Simulation summary

Task: estimate the r²SCAN + transition-state theory result for interstitial H in amorphous In-Ga-Zn oxide (In:Ga:Zn = 3:1:1) (168-atom sample no. 5) (remark: a learned potential made the glass; the activation energy is too high, to judge by measurements).
Answer: base-10 logarithm of the defect diffusivity in cm²/s at 100 °C in the +1 charge state -15.9, base-10 logarithm of the defect diffusivity in cm²/s at 200 °C in the +1 charge state -12.9, base-10 logarithm of the defect diffusivity in cm²/s at 300 °C in the +1 charge state -10.9 and base-10 logarithm of the defect diffusivity in cm²/s at 400 °C in the +1 charge state -9.5

Task: estimate the PBEsol on HSE06 geometries result for interstitial H (charge -1; 4.6 Å into the GaN from the interface at the N face (000-1) of GaN; nearest its centre are H at 0.0 Å, Ga at 1.8 Å and Ga at 1.9 Å) in a stack of GaN/Si$_{3}$N$_{4}$ heterostructure formed on the polar surfaces of GaN (remark: atoms' shifts narrowly missed their lab check; one small model of the interface).
Answer: initial-state shift in the 2p binding energy of one gallium atom caused by the defect centered 1.8 Å away -0.71 eV, mean initial-state Ga 2p core-level shift (CLS) in binding energy due to the defect for 2 atoms at 1.9 Å from its centre -0.65 eV, change in N 1s binding energy on introducing the defect (initial-state model, single-atom value, 3rd highest among 3 kinds of site 2.3 Å from the defect centre) -0.71 eV, defect-induced chemical shift of the nitrogen 1s binding energy (initial state, one atom, 2nd highest value among 3 environments at 2.3 Å from the defect centre) -0.61 eV, initial-state N 1s binding-energy shift caused by the defect (mean over 2 atoms 2.3 Å from the defect's centre, the highest in value of 3 sorts there) -0.47 eV and mean initial-state N 1s core-level shift (CLS) in binding energy due to the defect for 2 atoms at 2.4 Å from its centre -0.77 eV

Q: What does optB88-vdW//rev-vdW-DF2 give for CH3CH(CH2)CH3 adsorbed on Al/Ru-terminated RuAl(110) (remark: the same calculation in rev-vdW-DF2 missed its lab check)?
A: The formation energy w.r.t. CH$_{4}$(g) + H$_{2}$(g) is 1.89 eV.

Q: What does binary-encounter-Bethe (BEB) theory on Hartree-Fock orbitals with an ωB97M-V threshold give for gaseous InBr3(NHMe2) (name: tribromo(dimethylamine)indium) (remark: this method missed its lab check)?
A: The peak value of the total electron ionisation cross-section Q$_{ion}$ is 23.0 Å².

Task: estimate the r²SCAN on HSE06 geometries result for Mg on Zr's site next to N on O's site in monoclinic ZrO2 (space group P21/c) (charge +2, spin 1/2, on the O site with 3 Zr at a mean 2.09 Å, about C1 symmetry, nucleus: Zr with 7 O at 2.04 to 2.47 Å, 3.54 Å from the atom with the most spin) (remark: the isotropic part lacks core polarization; in a test radical the isotropic part was over 25% off the all-electron value).
Answer: ⁹¹Zr anisotropic hyperfine coupling constant b (A∥ = a + 2b) -0.98 MHz

Task: estimate the HSE06 ΔSCF on r²SCAN geometries result for an O atom (neighbours Zn at 1.84 Å (which has 3 O), Zn at 1.89 Å (4 O), In at 2.02 Å (5 O); 3.56 Å from the defect) at an O vacancy (charge 0; the missing O was bonded to 1 In and 3 Zn; nearest metals Zn at 1.7 Å, In at 2.4 Å, Zn at 2.4 Å, Zn at 2.7 Å and Zn at 3.0 Å) in amorphous indium zinc oxide with an atomic In:Zn ratio of 1:2 (remark: not checked against measurements; a learned potential made the glass).
Answer: E$_{B}$(O 1s) − ⟨E$_{B}$(O 1s, defect-free film)⟩ 0.02 eV

Task: estimate the HSE06 on r²SCAN geometries result for an O atom (bonded to 2 In and 2 Zn; 3.56 Å from the defect) at an O vacancy (charge 0; the missing O was bonded to 3 In and 1 Zn; nearest metals Zn at 1.7 Å, In at 2.0 Å, In at 2.2 Å, In at 2.8 Å and Zn at 3.0 Å) in amorphous In-Ga-Zn oxide (In:Ga:Zn = 5:1:3) (remark: such values missed their lab check; a learned potential made the glass; it may ionize in a larger cell).
Answer: ¹⁷O QCC (C_Q) 2.47 MHz

Task: estimate the binary-encounter-Bethe (BEB) theory on G0W0 levels//ωB97X-D3(BJ) result for gaseous BMe2(tBu) (name: (tert-butyl)dimethylborane) (remark: not checked against measurements).
Answer: energy of the electron-impact ionisation cross-section maximum 72 eV

Q: What does TASK give for C substituting for O near the a-Al$_{2}$O$_{3}$/a-InGaZn$_{4}$O$_{7}$ interface (z = 0.3 Å into amorphous Al$_{2}$O$_{3}$, with z = 0 at interface 1) (remark: one site in one model; shallow levels aren't counted; includes a wider rearrangement of the stack; its depth differs with its charge)?
A: The lowest-formation-energy charge state with the Fermi level at the valence band edge of amorphous InGaZn$_{4}$O$_{7}$ is 6 e and the charge state of lowest formation energy at the conduction band minimum of amorphous InGaZn$_{4}$O$_{7}$ is -2 e.

Q: What does ωB97M-V/SMD//B3LYP-D4 give for the breaking of the silicon–silicon bond in SiH$_{2}$(OH)-Si(SiH$_{3}$)$_{2}$GeH$_{3}$ (a molecular model of SiGe) by the HF$_{2}$⁻ ion in water (3 additional explicit water molecules, 1 M etchant, associative mechanism) (remark: this method missed its lab check)?
A: The relative Gibbs energy of intermediate 1 (adduct, 25 °C, separated reactants = 0) is 28.1 kJ mol⁻¹, the ΔG(IM2) relative to isolated reactants (bond cleaved, new group on central atom, T = 25 °C) is 17.2 kJ mol⁻¹ and the ΔG(TS3, H transfer) vs. separated reactants at 25 °C is 34.2 kJ mol⁻¹.

Q: What does harmonic transition-state theory on optB88-vdW//rev-vdW-DF2 give for the reaction Ru(C2H5)Cp(CO)2* + O* → Ru(CH3CH)Cp(CO)2* + OH* on Ru(0001) precovered with 7.5 O per nm² (surface cell area 1.59 nm²) (remark: the same calculation in rev-vdW-DF2 missed its lab check on clean surfaces' barriers; an adsorbed state may be short-lived; may be too fast, as any rise to the separated fragments isn't counted)?
A: The log10 of the forward rate constant in site⁻¹ s⁻¹ at 200 °C and unit coverages is -3.2, the log10 of the forward rate constant in site⁻¹ s⁻¹ at 300 °C and unit coverages is -0.5 and the log10 of the forward rate constant in site⁻¹ s⁻¹ at 400 °C and unit coverages is 1.4.

Task: estimate the HSE06 ΔSCF result for a Ga atom (bonded to 3 O at 1.83 to 1.90 Å and 1 N at 1.91 Å; bonded to the added N; 0.4 Å into the amorphous In3GaZn2O8 from the interface) at an O vacancy with added NH (charge 0; 1.1 Å into the amorphous In3GaZn2O8 from the interface) in a stack of a-Al$_{2}$O$_{3}$/a-In$_{3}$GaZn$_{2}$O$_{8}$ stack (remark: atoms' shifts narrowly missed their lab check; one small model of the interface).
Answer: Ga 2p binding energy shift relative to the average inside the defect-free amorphous In$_{3}$GaZn$_{2}$O$_{8}$ -0.34 eV

Task: estimate the rev-vdW-DF2 result for the reaction Al(C2H5)* → Al* + C2H5* on Al/Cu-terminated η2-CuAl(001) (axes b < c < a) (remark: this method missed its lab check).
Answer: activation barrier relative to the adsorbed reactant 0.32 eV

Task: estimate the LAK on r²SCAN geometries result for an O atom (bonded to 2 Ga and 1 Zn; 3.70 Å from the defect) at interstitial H (charge +1; as a hydroxyl; nearest metals In at 2.6 Å, Zn at 2.7 Å, In at 2.8 Å, Zn at 2.9 Å and In at 3.0 Å) in amorphous InGaZnO_x (In/Ga/Zn molar ratio 1/2/1) (remark: such values missed their lab check; a learned potential made the glass).
Answer: ¹⁷O QCC (C_Q) 4.47 MHz

Q: What does DD-r²SCAN give for the hafnium vacancy (V$_{Hf}$) in hafnium zirconate (space group Pc, monoclinic) (μ$_{tot}$(q = -2) = 0 μB, μ$_{tot}$(q = -3) = 1 μB, q = -3 in a metastable atomic configuration) (remark: a lower electronic state was found; one charge is never the lowest (negative U); from an extrapolated curve; such values missed their lab check)?
A: The relaxation energy in charge state -3, from the equilibrium geometry of charge state -2 is 4.72 eV.

Q: What does HISS give for an O vacancy with added 2 F near the interface of amorphous SiO2 on amorphous InGaZnO4 (6.3 Å into the amorphous InGaZnO4 from interface 2) (remark: one site in one model; shallow levels aren't counted; its depth differs with its charge)?
A: The equilibrium charge state over the entire bandgap of amorphous InGaZnO$_{4}$ is 0.00 e.